Computed values

PET-OMat-S+D3(BJ) (machine-learned potential) gives monoclinic As₄Se₅ [P2₁/m, #11] a bulk elastic modulus of 15 GPa.
SevenNet-l3i5 (machine-learned potential) gives trigonal Mn₃Pb₃Se₅Te [P3m1, #156] a bulk elastic modulus of 51 GPa.